First-principles data

At the r2SCAN level, MoHfN$_{2}$ [P$\bar{6}$m2, hexagonal] (-2% isotropic strain within the (0001) plane) shows a density of states within about 0.2 eV of the Fermi energy of 0.407 states/eV per atom, an E$_{strain}$ of 12.97 meV/atom and a mean in-plane stress σ$_{∥}$ (positive = tensile) of -10.03 GPa.
At the LDA level, Ti4CN3 [Cmmm] (+2.4% uniaxial strain along [001]) shows a density of states within about 0.2 eV of the Fermi energy of 0.384 states/eV per atom.
According to PW91, InTe2 [P-3m1] (+2% biaxial strain in the (001) plane, other dimensions held) has a density of states within about 0.2 eV of the Fermi energy of 0.632 states/eV per atom, an E$_{strain}$ of 7.015 meV/atom and a mean in-plane stress σ$_{∥}$ (positive = tensile) of 1.780 GPa.
At the PBE+SOC level, ordered Zr$_{0.5}$Ti$_{0.5}$TaSi$_{2}$ [Pmm2, orthorhombic] (remark: doubtful: the k-mesh, or the interpolation on it, may be too coarse) shows a density of states within about 0.2 eV of the Fermi energy of 0.479 states/eV per atom.
According to PBE, Al$_{6}$CuIr [P$\bar{6}$m2, hexagonal] (at 1.5 GPa) has a density of states within about 0.2 eV of the Fermi energy of 0.333 states/eV per atom.
According to rev-vdW-DF2, NbMoS2Se2 [P-6m2] (-3% biaxial strain in the (0001) plane) has a density of states within about 0.2 eV of the Fermi energy of 0.509 states/eV per atom, an E$_{strain}$ of 26.99 meV/atom and a mean in-plane stress σ$_{∥}$ (positive = tensile) of -7.353 GPa.
According to PBEsol, In3Sn [I4/mmm] has a density of states within about 0.2 eV of the Fermi energy of 0.426 states/eV per atom and a mean Fermi velocity ⟨v$_{F}$⟩ of 11.99 10⁵ m/s.
At the r2SCAN level, MnNiB2P2 [Pm] (+2.4% biaxial strain in the (010) plane) shows a density of states within about 0.2 eV of the Fermi energy of 0.247 states/eV per atom, a spin polarization near E$_{F}$ of -24.02 % and a largest local spin magnetic moment μ$_{spin}$ of 2.150 μB.
According to LDA, 1T-titanium(IV) telluride has a density of states within about 0.2 eV of the Fermi energy of 0.489 states/eV per atom and a mean Fermi velocity ⟨v$_{F}$⟩ of 4.292 10⁵ m/s.
At the PBEsol level, CoSn [Pm-3m] shows a density of states within about 0.2 eV of the Fermi energy of 1.004 states/eV per atom, a mean Fermi velocity ⟨v$_{F}$⟩ of 2.380 10⁵ m/s, a spin polarization near E$_{F}$ of -61.46 %, a shear modulus (VRH average) of 17.60 GPa, a Hill Young's modulus E$_{H}$ of 50.64 GPa and a second-order elastic constant C$_{11}$ of 151.8 GPa.
At the r2SCAN level, Al$_{2}$Ru$_{4}$NbTi [R$\bar{3}$m, rhombohedral] (+1% equibiaxial strain in (0001), other strain components zero) shows a density of states within about 0.2 eV of the Fermi energy of 0.544 states/eV per atom, an E$_{strain}$ of 4.778 meV/atom and a mean in-plane stress σ$_{∥}$ (positive = tensile) of 5.155 GPa.
According to TPSS, CuLi$_{4}$AsF$_{3}$ [P6/mmm, hexagonal] (at 4.5 GPa) has a density of states within about 0.2 eV of the Fermi energy of 0.432 states/eV per atom.
At the PBE+D3(BJ) level, Si$_{2}$CGe [P3m1, trigonal] shows a density of states within about 0.2 eV of the Fermi energy of 0.257 states/eV per atom and a mean Fermi velocity ⟨v$_{F}$⟩ of 5.434 10⁵ m/s.
According to r2SCAN, anti-NiAs-type niobium(III) nitride has a density of states within about 0.2 eV of the Fermi energy of 0.298 states/eV per atom, a mean Fermi velocity ⟨v$_{F}$⟩ of 4.348 10⁵ m/s and a total energy with respect to the NaCl-type structure of -20.09 meV/atom.
According to PBE, nickel monogermanide [Pm$\bar{3}$m, cubic] has a density of states within about 0.2 eV of the Fermi energy of 0.535 states/eV per atom and a mean Fermi velocity ⟨v$_{F}$⟩ of 6.281 10⁵ m/s.
At the PBE level, Zn$_{3}$Ag$_{3}$Si$_{2}$ [Pmm2, orthorhombic] shows a density of states within about 0.2 eV of the Fermi energy of 0.353 states/eV per atom.